Simulation summary

formula  case  functional  remark  initial-state chemical shift of the Ga 1s binding energy from its mean in the defect-free film [eV]  initial-state Ga 1s core-level shift (CLS) from the same atom's binding energy in the pristine structure [eV]
amorphous gallium zinc oxide with an atomic Ga:Zn ratio of 5:1  Ga atom (bonded to 4 O; 3.77 Å from the defect) at an O vacancy holding one H (charge -1; as H on metal; the missing O was bonded to 2 Ga and 2 Zn; nearest metals Ga at 1.4 Å, Ga at 1.7 Å, Ga at 2.1 Å, Ga at 3.0 Å and Ga at 3.6 Å)  r2SCAN meta-GGA  not checked against measurements; a learned potential made the glass; metals trap two of the electrons, and in HSE06 such forms are almost never as stable as charge +1; without the cell's charged background, about 0.2 eV higher per unit of positive charge; with the core hole its sign may differ  -0.24  0.14